Calculated properties

According to LDA, Mg$_{3}$ZnSe$_{2}$Te$_{2}$ [Amm2] (remark: doubtful: it includes the strain energy of another functional's geometry) has a formation enthalpy of -0.87 eV atom⁻¹.
According to HSEsol, ScZn$_{2}$ [Imma] (on the lattice of TmZn2) has an electronic density of states near the Fermi level (within about 0.4 eV) of 0.490 states/eV per atom.
At the MEAM (force field) level, Fe$_{3}$CoNi$_{2}$ [Pmmm] shows a mean atomic volume of 11.5 Å³ per atom.
At the vdW-DF2 level, Nb2GeC MAX phase [P63/mmc] shows a mean atomic volume of 15.4 Å³ per atom.